HSE gives a (010)-oriented surface of Pb3TeO4I2 (space group Amm2) (11.4 Å thick layer) an ionization potential of 6.97 eV. GGA-PBEsol predicts that the (010) surface of LiPoO2Br (space group P21/m) (8.2 Å film) has a surface energy γ of 0.41 J/m2. GGA-PBEsol predicts that an iron atom occupying a manganese lattice site (Fe_Mn) in BaSrMnO4 (space group I4mm) (1 out of 4) has a total magnetic moment per cell of 0.991 Bohr magnetons and a maximum local spin moment of 2.917 Bohr magnetons. AM05 predicts that a (110)-oriented surface of LaAuIn (space group Pnma) (8.1 Å thick layer) has a density of states within about 0.2 eV of the Fermi energy of 0.653 states/eV per atom. MS-B86bl predicts that the (010) surface of TaNb2Mo3 (space group Amm2) (8.0 Å film) (remark: doubtful: it includes the strain energy of another functional's geometry) has a surface energy γ of 3.16 J/m2. HISS predicts that a (11-20)-oriented surface of ZrAuIn (space group P63mc) (11.4 Å thick layer) has a computed VBM–CBM gap of 0.00 eV. GGA-PBEsol gives Fe substituting for Mn in MgMnPt2 (space group P4/mmm) (1 in 8) (remark: not the ground state) a length of lattice vector a of 4.093 angstrom, a lattice parameter c of 3.524 angstrom, an average distance from the dopant site to its 12 nearest neighbors of 2.751 angstrom and a relative change in volume per atom of -0.304 %. HSEsol predicts that a sheet of HgGaTeI (space group P3m1) (2 monolayers) has a computed minimum direct band gap of 1.679 eV and a mh* (harmonic average over directions) of 3.178 m_0. PET-OMAD-S+D3(BJ) (machine-learned potential) gives a neutral bismuth-on-tellurium antisite (Bi_Te) (next to 3 Bi) in BiInTe3 (space group P-1) (pure-element reservoirs, 30-atom supercell) an E_f of 0.68 eV. WC predicts that a neutral germanium-on-arsenic antisite (Ge_As) in Hf6GeAs2 (space group P31m) (pure-element reservoirs, 27-atom supercell) (remark: doubtful: it includes the strain energy of another functional's geometry) has an E_f of 0.23 eV. optB86b-vdW gives the (101) surface of α-cristobalite GeO2 (space group P41212) (4.1 Å film) a computed minimum direct band gap of 3.680 eV. Experiment gives bulk GeO2 (rutile, P42/mnm) a band gap of 4.68 eV. vdW-DF-cx gives a (110)-oriented surface of BaSr2Zn (space group P4mm) (11.4 Å thick layer) an E_vac − EF of 1.03 eV. HSE gives a neutral gallium-on-selenium antisite (Ga_Se) (site 3 of 4) in a sheet of In7GaSe8 (pure-element reservoirs, 32-atom supercell) (remark: doubtful: it includes the strain energy of another functional's geometry) an E_f of 3.42 eV. r²SCAN predicts that a neutral Ni vacancy (next to 8 Al, 1 Co and 5 Ni) in Ru2CoNi3Al6 (space group P4mm) (48-atom cell) has a mean outward displacement of first-shell atoms from the defect site of -0.021 angstrom and a largest host-atom relaxation distance of 0.073 angstrom. LDA gives a (110)-oriented surface of MgPd2Sb (space group Fm-3m) (9.1 Å thick layer) (remark: doubtful: it includes the strain energy of another functional's geometry) a surface energy γ of 0.92 J/m2. r²SCAN predicts that Ti3FeAl3Si2 (space group P31m) has a density of states within about 0.4 eV of the Fermi energy of 0.692 states/eV per atom.